Ag2MgSiSe3S [Cm], Sr on the Ag site
functional: r2SCAN with HSE06 band edges
transition level ε(0/+) measured from the VBM: 1.86 eV
donor ionization energy (0/+): 0.04 eV

ordered In0.125Ga0.875N [Cm], H at an interstitial site
functional: DD-RSH-CAM
remark: further charges may be stable
transition level ε(-/+) measured from the VBM: 3.01 eV
transition level ε(-/+) measured down from the CBM: 0.06 eV